DFT results

PET-OMat-S (machine-learned potential) run on TiMo2 (I4/mmm) finished: lowest optical-branch frequency at the BZ center (negative for an imaginary mode) = 203.9 cm⁻¹